First-principles data

According to AM05, neutral As_B (site 1 of 5) in Ga₃B₅N₄As₄ (Cm) (vs. pure elements, 32 atoms/cell) (remark: doubtful: it includes the strain energy of another functional's geometry) has an E_form of 3.70 eV.
According to DFT-PBEsol, the (010) surface of Cs2PbSbH (P21/m) (13.9 Å film) has a surface energy of 0.32 J/m^2.
According to DFT-PBEsol, SnN₂ (Pa3̄) has a mean atomic volume of 11.0 Å³ per atom.
At the DFT-HSE06 level, a (100)-oriented surface of RuSr₂LiO₆ (I4/m) (10.9 Å thick film) (remark: doubtful: it includes the strain energy of another functional's geometry) shows a surface energy of 0.37 J/m^2.
At the DFT-r2SCAN level, neutral V_Sn (4-fold site) in Sn₃CuRh₄La₂ (P4̄m2) (vs. pure elements, 30 atoms/cell) shows an E_form of 2.15 eV.
At the N12-SX level, a slab cut parallel to the (100) plane of CuBaSF (thickness ~8 Å, H replacing the outermost F atoms) shows a computed band gap of 2.65 eV.
At the DFT-PBEsol level, VTaB₃ (Cmcm) shows an electronic DOS in a window of about ±0.2 eV centered on the Fermi energy of 0.329 states/eV per atom, a Voigt–Reuss–Hill shear modulus of 238.1 GPa, a Hill-averaged Young's modulus of 566.8 GPa, a Poisson's ratio (Hill) of 0.190, a vL (polycrystal) of 7.992 km/s and a transverse sound velocity vt of the polycrystalline aggregate of 4.942 km/s.
According to DFT-PBEsol, neutral V_Ge in NaGeP (P3m1) (vs. pure elements, 72 atoms/cell) has an E_form of 2.51 eV.